{"compound": "SrMn2P2", "space_group": "No. 139", "system": "H at an interstitial site (H_i)", "method": "DFT-r2SCAN", "H binding energy (one added atom) [eV]": -0.94, "V(host + one H atom) − V(host) [Å³]": 2.1, "net spin moment change of the simulation cell after inserting one hydrogen atom [μ_B]": 1}
{"compound": "Ba2MgBr6", "space_group": "No. 14", "system": "(10-2) facet", "method": "r²SCAN+rVV10", "ionization energy [eV]": 7.01}
{"compound": "SrSi6N8", "space_group": "No. 44", "system": "(110) facet", "method": "G₀W₀@r²SCAN, with the vacuum from r²SCAN", "one-shot GW electron affinity at the most stable facet [eV]": 0.52, "G0W0 ionization potential of the most stable surface [eV]": 5.76}
{"compound": "MnPtO4", "space_group": "No. 14", "method": "DFT-HSE06", "theoretical E_g (direct) [eV]": 1.65}
{"compound": "Sc2Au", "space_group": "No. 62", "system": "(210) facet", "method": "DFT-PBEsol", "E_vac − E_F [eV]": 3.73}
{"compound": "InMo3Se3", "space_group": "P63/m", "system": "(10-10) surface, slab: large", "method": "the study of adsorption in BEEF-vdW (on RPBE's structures)", "BEEF-vdW ensemble uncertainty in the C adsorption energy [eV]": 0.32}
{"compound": "MgHg2Te3", "space_group": "No. 9", "method": "r²SCAN+rVV10", "ρ [g cm⁻³]": 6.53, "decomposition energy ΔE_d (compound minus competing phases) [meV/atom]": 14, "cohesive energy E_c [eV per atom]": 2.24}
{"compound": "spinel MnCr2S4", "space_group": "No. 227", "method": "DFT-r2SCAN", "ρ [g cm⁻³]": 3.70, "cohesive energy E_c [eV per atom]": 4.25}
{"compound": "Ce2Mo2C3", "space_group": "C2/m", "method": "DFT-r2SCAN", "elastic shear modulus [GPa]": 87, "Young's modulus [GPa]": 217}
{"compound": "Ba2NiWO6", "space_group": "No. 225", "method": "r²SCAN+rVV10", "net magnetic moment μ [μB per atom]": 0.00}
{"compound": "ScZr5N6", "space_group": "No. 12", "system": "dilute V dopant", "method": "DFT-r2SCAN", "enthalpy of dissolution per V atom [eV]": -1.33, "V solution enthalpy at saturation [eV]": 0.35, "V-induced volume change per dopant atom [Å³]": -4.2}
{"compound": "La2ZrO5", "space_group": "Pnma", "method": "DD-r²SCANH with spin-orbit coupling", "theoretical electronic band gap [eV]": 6.08}
{"compound": "CaPtO3", "space_group": "No. 63", "method": "DFT-HSE06", "theoretical electronic band gap [eV]": 3.11}
{"compound": "TbHoCo4", "space_group": "No. 216", "method": "DFT-r2SCAN", "remark": "4f moments left out", "net magnetic moment μ [μB per atom]": 0.67}
{"compound": "ZrTa3C4", "space_group": "Pm-3m", "method": "DFT-r2SCAN", "E_f [eV per atom]": -0.77}
{"compound": "KBa3Mg8(PO4)8", "space_group": "No. 2", "method": "r²SCAN0", "theoretical electronic band gap [eV]": 0.54}
{"compound": "Ti2Rh5Sn", "space_group": "No. 55", "method": "r²SCAN+rVV10", "elastic shear modulus [GPa]": 112, "Young's modulus [GPa]": 287}
{"compound": "TaNb2O6", "space_group": "No. 136", "method": "DFT-PBEsol", "cell volume per atom [Å³/atom]": 11.7}
{"compound": "BaCdSb2", "space_group": "No. 62", "method": "HSE06 with spin-orbit coupling", "theoretical electronic band gap [eV]": 0.11}
{"compound": "ordered Sc3.5In1.5N", "space_group": "No. 65", "method": "DFT-r2SCAN", "E_form of the lowest-energy stoichiometric antisite pair [eV]": 3.07}
{"compound": "orthorhombic PtSi", "space_group": "Pnma", "system": "(111) surface", "lab value": "PtSi (Pnma): work function 4.97 eV", "method": "DFT-r2SCAN", "E_vac − E_F [eV]": 5.15}
{"compound": "TiMoAl6", "space_group": "No. 123", "method": "DFT-r2SCAN", "theoretical electronic band gap [eV]": 0.00}
{"compound": "HgCd2Se2S", "space_group": "No. 36", "system": "(110) facet", "method": "DD-RSH-CAM, as a correction to r²SCAN+rVV10", "ionisation energy (DD-RSH-CAM) [eV]": 6.36, "electron affinity χ calculated with DD-RSH-CAM [eV]": 4.77}
{"compound": "Nb3Ga2", "space_group": "P4/mbm", "method": "DFT-r2SCAN", "ρ [g cm⁻³]": 8.29, "decomposition energy ΔE_d (compound minus competing phases) [meV/atom]": -34, "cohesive energy E_c [eV per atom]": 5.43, "density of states at the Fermi level [per eV per atom]": 0.37}